a-In–Ga–Zn–O with cation ratio In:Ga:Zn = 3:2:1, O atom (neighbours Ga at 1.82 Å (which has 4 O), In at 2.09 Å (6 O), In at 2.14 Å (6 O)), quenched sample no. 4, free of defects, convolved with a 1 eV broadening function, energies calibrated on the observed peak of ZnO | r2SCAN with a full core hole (remark: not checked against measurements; a learned potential made the glass) | peak cross-section of the O K-edge absorption (1st of 2 peaks) 0.82 Mb | peak cross-section of the O K-edge absorption (2nd of 2 peaks) 0.97 Mb
amorphous InGaZnO4 of low density (4.75 g/cm³), O atom (neighbours Zn at 1.89 Å (which has 4 O), In at 2.07 Å (5 O), In at 2.23 Å (5 O)), defect-free, quenched sample 6, 1 eV broadening, energy scale calibrated to ZnO's measured peak | LAK with a full core hole on r2SCAN geometries (remark: not checked against measurements; a learned potential made the glass) | peak cross-section of the O K-edge absorption (1st of 4 peaks) 0.85 Mb | peak cross-section of the O K-edge absorption (2nd of 4 peaks) 0.83 Mb | peak cross-section of the O K-edge absorption (3rd of 4 peaks) 0.64 Mb | peak cross-section of the O K-edge absorption (4th of 4 peaks) 0.35 Mb
amorphous In-Ga-Zn oxide (In:Ga:Zn = 1:3:2), O atom (neighbours Ga at 1.84 Å (which has 4 O), Zn at 2.01 Å (4 O), In at 2.05 Å (5 O)), defect-free, quenched sample 5, 1 eV broadening, energy scale calibrated to ZnO's measured peak | r2SCAN with half a core hole (remark: not checked against measurements; a learned potential made the glass) | peak cross-section of the O K-edge absorption (the only peak) 1.39 Mb
amorphous In-Ga-Zn oxide (In:Ga:Zn = 2:3:1), O atom (of a hydroxyl; neighbours Ga at 2.00 Å (which has 4 O), In at 2.28 Å (5 O), Zn at 2.37 Å (5 O); H at 0.974 Å; 0.97 Å from the defect) at interstitial H (charge +1; as a hydroxyl; nearest metals Ga at 2.4 Å, Zn at 2.8 Å, In at 2.8 Å, In at 3.4 Å and In at 3.5 Å), 1 eV broadening, energy scale calibrated to ZnO's measured peak | r2SCAN with half a core hole (remark: not checked against measurements; a learned potential made the glass) | peak cross-section of the O K-edge absorption (the only peak) 1.31 Mb